[r²SCAN] La2 S3 Y1 (space group I4/mmm, tetragonal): partial DOS of La 5d states at E_F per eV and La atom = 0.77, partial DOS of La 4f states at E_F per eV and La atom = 0.21, partial DOS of Y 4d states at E_F per eV and Y atom = 0.85, partial DOS of S 3p states at E_F per eV and S atom = 0.067
[r²SCAN] NaGaNb(PO4)3 (space group R3c): mean Na Bader volume = 9.5 Å³, mean Ga Bader volume = 6.6 Å³, mean Nb Bader volume = 8.8 Å³, mean P Bader volume = 2.8 Å³, mean O Bader volume = 16.3 Å³
[r²SCAN+U] Ni1 O7 P2 (space group R-3, rhombohedral): net magnetic moment μ = 0.00 μB/atom
[r²SCAN+rVV10] C8H20N2O4 (space group P-1, triclinic): C45 = -0.5 GPa, C46 = -0.8 GPa, C56 = 2.6 GPa